formula	space group	system	theory	remark	result
zinc-blende InP	F4̄3m	Mg_In–S_P center, charge 0, atom: P with 1 Mg at 2.50 Å and 3 In at 2.53 to 2.55 Å, 2.5 Å from the defect	PBEsol ΔSCF on r2SCAN geometries	such values missed their lab check, which had only other elements; one k-point can split like atoms by about 0.3 eV	core-level P 2p binding-energy shift (relative to the perfect crystal) -0.34 eV
zircon-type ZrSiO₄	-	P_Si–P_Si center, charge 0, atom: P with 3 O at 1.56 to 1.59 Å and 1 Si at 2.33 Å, part of the defect	r2SCAN ΔSCF	such values missed their lab check, which had only other elements	core-level P 2p binding-energy shift (relative to P on Si's site at charge +1) -2.43 eV; initial-state part of the P 2p shift (relative to P on Si's site at charge +1) -2.08 eV; final-state (screening) part of the P 2p shift (relative to P on Si's site at charge +1) -0.35 eV
zinc-blende GaP	F4̄3m	Te_P–V_Ga center, charge -2, atom: P with 3 Ga at 2.31 to 2.32 Å, 2.2 Å from the defect	r2SCAN ΔSCF	such values missed their lab check, which had only other elements; one k-point can split like atoms by about 0.3 eV	core-level P 2p binding-energy shift (relative to the perfect crystal) -1.39 eV; initial-state part of the P 2p shift (relative to the perfect crystal) -1.38 eV; final-state (screening) part of the P 2p shift (relative to the perfect crystal) -0.01 eV